DFT results

Formula  Case  Functional  Remark  Result
entrance-channel complex of the gas-phase NbBr<sub>5</sub> + SiH<sub>3</sub>N(CH<sub>3</sub>)<sub>2</sub> → Nb(N(CH<sub>3</sub>)<sub>2</sub>)Br<sub>4</sub> + SiH<sub>3</sub>Br exchange reaction  S = 0  r2SCAN-D4//ωB97X-D3(BJ)  not checked against measurements  enthalpy at 298 K with respect to the infinitely separated reactants -51.7 kJ/mol
Si(110) with one H on every top Si atom after H→Cl exchange of 9.6 per nm²  in-plane supercell area: 1.25 nm2  r2SCAN+rVV10  from a provisional projection  avg. ICOHP (Si–Si back bonds, intact), before modification, surface Si binding 1 added Cl -5.56 eV; mean ICOHP of the intact Si–Si back bonds after modification, for surface Si bonded to 1 added Cl -5.60 eV
hydroxyl-covered monoclinic HfO<sub>2</sub>(-111) with OH densities of 2.3 nm⁻² (terminal) and 2.3 nm⁻² (bridging)  surface Hf atom (bonded to 6 O, and to Cl of the adsorbate; 1.9 Å below the adsorbate-free surface's top heavy atom) beside intact adsorbed HCl, 0.76 nm⁻² coverage  r2SCAN+rVV10  at best metastable, as a reacted form is lower  Hf-O bond length (min) 2.00 Å; maximum Hf–O bond length 2.25 Å; hafnium–chlorine bond distance to the adsorbate 3.02 Å
SiO<sub>2</sub> (amorphous, free surface OH: 1.4 nm⁻²)  etch step (*O)2SiF2 + H2O(g) → (*O)SiF2(OH) + *OH (H2O breaking the Si-O back bond; once the site has reacted with 1 HF), reacting Si: initial d(Si-F) = 1.58, 1.58 Å, d(Si-O) = 1.59, 1.60 Å, 1.60 Å bond broken, 1.45 nm² supercell  transition-state theory on HSE06-D3(BJ)//r2SCAN+rVV10 with a ωB97M-V cluster correction  r2SCAN+rVV10 missed its lab check on barriers; one patch of a glass that a learned potential made; one site of one small amorphous model; the surface is metastable, as it has a lower form  base-10 logarithm of the reaction rate in s⁻¹ per unoccupied site, starting from the gaseous reactant at 1 Torr and 25 °C -10.1; base-10 logarithm of the reaction rate in s⁻¹ per unoccupied site, starting from the gaseous reactant at 1 Torr and 250 °C -4.9; base-10 logarithm of the reaction rate in s⁻¹ per unoccupied site, starting from the gaseous reactant at 1 Torr and 600 °C -2.0; log₁₀ of the surface reaction rate constant k (s⁻¹) from the adsorbed state at 25 °C -6.1; log₁₀ of the surface reaction rate constant k (s⁻¹) from the adsorbed state at 250 °C 1.4; log₁₀ of the surface reaction rate constant k (s⁻¹) from the adsorbed state at 600 °C 5.4